First-principles data

1L PbSnSSe (SnS-type, top Sn/Se, bottom Pb/S), displacement oriented along the diagonal, cell and atoms relaxed / r2SCAN+rVV10 (remark: not checked against measurements) / E − E_polar: 1.25 meV per 4-atom cell
an SnS-type monolayer of GeSe, at -2% strain along the zigzag axis with the other axis held, in a form that is relaxed from a start with the two planes slid opposite ways, and the metals close together between the chalcogens, on the polar form's lattice / r2SCAN (remark: not checked against measurements; the gap closes away from the polar form, so it's sensitive to the k-mesh) / E − E_polar: -24.87 meV per 4-atom cell